PBEsol+DMFT predicts that Hf4VS8Te2 (P3m1) has a largest lasting magnetic moment of any d shell in the paramagnetic regime of 1.509 μ_B, a max. instantaneous d moment of 2.254 μ_B and a quasiparticle mass renormalisation of 2.655.